First-principles data

crystal & case & method & remark & 0 K dissociation energy [eV] \\
\hline
gas-phase dissociation InH2(NEtMe)⁺ → InH(NEtMe)⁺ + H & - & ωB97M-V//ωB97X-D3(BJ) & not checked against measurements & 2.00 \\
the gas-phase dissociation Ti(SiMe3)Cl3⁺ (rearranged) → TiCl3⁺ + SiMe3 & - & ωB97M-V//ωB97X-D3(BJ) & not checked against measurements & 4.33 \\
gas-phase dissociation Zr(NH2)3(NMe2)⁺ → Zr(NH2)2(NMe2) + NH2⁺ & - & ωB97M-V//ωB97X-D3(BJ) & not checked against measurements & 8.27 \\
the gas-phase dissociation TiCp2Cl2⁺ → TiCpCl2 + Cp⁺ & - & ωB97M-V//ωB97X-D3(BJ) & not checked against measurements & 2.23 \\
the gas-phase dissociation HfCl2⁻ → HfCl⁻ + Cl & - & ωB97M-V//ωB97X-D3(BJ) & not checked against measurements & 6.19 \\
the gas-phase dissociation TeHCl⁺ → TeH + Cl⁺ & - & ωB97M-V//ωB97X-D3(BJ) & not checked against measurements & 6.54 \\
gas-phase reaction WO3⁻ → WO2 + O⁻ & - & ωB97M-V//ωB97X-D3(BJ) & not checked against measurements; spin-contaminated & 8.14 \\
gas-phase dissociation ZnCl(iPr-amd)⁺ → Zn(iPr-amd)⁺ + Cl & iPr-amd: N,N'-diisopropylacetamidinato & ωB97M-V//ωB97X-D3(BJ) & not checked against measurements & 3.49 \\
the gas-phase dissociation Co(CO)(NO)(PF3)⁺ → Co(CO)(NO)⁺ + PF3 & - & ωB97M-V//ωB97X-D3(BJ) & not checked against measurements; spin-contaminated & 1.02 \\
gas-phase dissociation Ge(NHMe)(NEtMe)⁺ → Ge(NEtMe)⁺ + NHMe & - & ωB97M-V//ωB97X-D3(BJ) & not checked against measurements & 2.02 \\
breakup of free MgCl(NH2)⁺ into the NH2⁺ fragment ion and its neutral partner MgCl & - & ωB97M-V//ωB97X-D3(BJ) & not checked against measurements & 5.75 \\
anion dissociation (MgClI⁻ → MgCl⁻ + I, gas phase) & - & ωB97M-V//ωB97X-D3(BJ) & not checked against measurements & 2.85 \\
PF3 neutral loss (IrH(PF3)4⁻ → IrH(PF3)3⁻, gas phase) & - & ωB97M-V//ωB97X-D3(BJ) & not checked against measurements & 0.50 \\
the gas-phase dissociation SnH2Cl2⁺ → SnHCl2 + H⁺ & - & ωB97M-V//ωB97X-D3(BJ) & not checked against measurements & 5.82 \\
the gas-phase dissociation YCl2(OMe)⁺ → YCl2 + OCH3⁺ (rearranged) & - & ωB97M-V//ωB97X-D3(BJ) & not checked against measurements & 2.47 \\
gas-phase dissociation ScCl3(NCMe)⁺ → ScCl3 + MeCN⁺ & NCMe: acetonitrile & ωB97M-V//ωB97X-D3(BJ) & not checked against measurements & 3.47 \\
gas-phase dissociation Si(NEt2)⁺ → Si⁺ + NEt2 & - & ωB97M-V//ωB97X-D3(BJ) & not checked against measurements & 5.89 \\
GeH3 neutral loss (GeH2(GeH3)⁻ → GeH2⁻, gas phase) & - & ωB97M-V//ωB97X-D3(BJ) & not checked against measurements & 2.88 \\
gas-phase dissociation GeMeCl2⁺ → GeMeCl + Cl⁺ & - & ωB97M-V//ωB97X-D3(BJ) & not checked against measurements & 7.91 \\
the gas-phase dissociation Hdmap⁺ → (CH3)2NCH2CHCH3⁺ (rearranged) + OH & parent molecule: 1-dimethylamino-2-propanol & ωB97M-V//ωB97X-D3(BJ) & not checked against measurements & 1.37 \\
gas-phase dissociation Ga(O2CH)3⁻ (rearranged) → Ga(O2CH)2 + O2CH⁻ & - & ωB97M-V//ωB97X-D3(BJ) & not checked against measurements & 2.09 \\
gas-phase reaction TiCl(OH)2⁻ → Ti(OH)2 + Cl⁻ & - & ωB97M-V//ωB97X-D3(BJ) & not checked against measurements; a ground state's spin is unsure & 1.93 \\
gas-phase dissociation GaH3(PH3)⁺ (in loosely held pieces) → GaH3 + PH3⁺ & - & ωB97M-V//ωB97X-D3(BJ) & not checked against measurements & 2.11 \\
gas-phase dissociation SnMe2Br2⁻ → SnMe2Br + Br⁻ & - & ωB97M-V//ωB97X-D3(BJ) & not checked against measurements & 1.50 \\
gas-phase dissociation MoCp2(OMe)2⁻ (rearranged) → MoCp(OMe)2⁻ + Cp & - & ωB97M-V//ωB97X-D3(BJ) & not checked against measurements; a ground state's spin is unsure & 2.31 \\
the gas-phase dissociation ZrO⁺ → Zr + O⁺ & - & ωB97M-V//ωB97X-D3(BJ) & not checked against measurements; an atom's spin-orbit lowering may be too small & 14.71 \\
gas-phase dissociation Zn(NEtMe)2⁻ → Zn(NEtMe) + NEtMe⁻ & - & ωB97M-V//ωB97X-D3(BJ) & not checked against measurements; the ion is at best metastable & 2.35 \\
the gas-phase dissociation MnBr(CO)3⁺ → Mn(CO)3 + Br⁺ & - & ωB97M-V//ωB97X-D3(BJ) & not checked against measurements; far from the other functionals & 8.50 \\
gas-phase dissociation AlMe(SiH3)⁻ → Al(SiH3) + CH3⁻ & - & ωB97M-V//ωB97X-D3(BJ) & not checked against measurements & 3.34 \\
gas-phase dissociation Zr(OMe)4(CO)⁻ → Zr(OMe)4⁻ + CO & - & ωB97M-V//ωB97X-D3(BJ) & not checked against measurements & 0.96 \\
the gas-phase dissociation CI⁺ → C + I⁺ & - & ωB97M-V//ωB97X-D3(BJ) & not checked against measurements & 4.33 \\
gas-phase dissociation iPr-amd⁻ → (CH3)2CHNCNCH(CH3)2 + CH3⁻ & parent molecule: the neutral radical of the N,N'-diisopropylacetamidinato ligand & ωB97M-V//ωB97X-D3(BJ) & not checked against measurements & 2.93 \\